Calculated properties

hybrid DFT (HSE06) gives SrScSb (I4/mmm) a calculated electronic band gap of 0.00 eV. Experiment gives unstrained TiNi (phase not stated) a band gap of 0 eV (metallic, no gap). TM gives TiNi (nitinol) (Pmma) (cell parameters taken from TiPd) a calculated electronic band gap of 0.00 eV. DFT (LDA) gives Li2BeSiSe4 (I-4) a calculated electronic band gap of 2.57 eV. Experiment gives unstrained SnS (Pnma) a band gap of 1.07 eV. DFT-PBEsol gives alpha-SnS (Pnma) (-2.25% biaxial strain in the (001) plane, other dimensions held) (remark: doubtful: it relaxed to a cell whose proportions differ from the given one's by over 8%) a calculated electronic band gap of 0.26 eV. PBE0 gives the Hf-Ti-Ru-Al compound HfTi2Ru3Al6 (Imm2) (remark: doubtful) a calculated electronic band gap of 1.39 eV. HSEsol+SOC gives the Mg-Hf-Zn compound MgHf2Zn (P4mm) a calculated electronic band gap of 0.00 eV. TPSSh gives Mg4SeTe3 (Pmn21) a calculated electronic band gap of 3.25 eV. Experiment gives unstrained Ag2HgSnS4 (orthorhombic) a band gap of 1.45 eV (77 K). r²SCAN+SOC predicts that the silver mercury tin sulfide Ag2HgSnS4 (I-42m) (ε_[001] = -0.5%, uniaxial) has a calculated electronic band gap of 0.26 eV. HISS predicts that the Rh-Ni-Ag compound RhNi2Ag3 (P4/mmm) has a calculated electronic band gap of 0.00 eV. vdW-DF-cx predicts that the Y-Ti-Ir compound YTiIr2 (P4/mmm) has a calculated electronic band gap of 0.00 eV. DFT-PBEsol predicts that the silver gold sulfide AgAuS (P2_1/m) (remark: doubtful: the gap is so narrow that the bands may be crossed or inverted) has a calculated electronic band gap of 0.06 eV. hybrid DFT (HSE06) predicts that the bismuth molybdenum nitride BiMoN3 (Cmcm) ((001) biaxial strain, ε = -2%) has a calculated electronic band gap of 0.95 eV. hybrid DFT (HSE06) predicts that InGaAl3As5 (Imm2) has a calculated electronic band gap of 1.86 eV. evGW@r²SCAN gives the cesium potassium zinc phosphide CsKZn2P2 (P-3m1) a calculated electronic band gap of 1.66 eV. hybrid DFT (HSE06) predicts that the rubidium thallium lead chloride RbTlPb2Cl6 (R3) has a calculated electronic band gap of 3.70 eV. DFT (LDA) predicts that Ga5As4Sb (Imm2) has a calculated electronic band gap of 0.00 eV.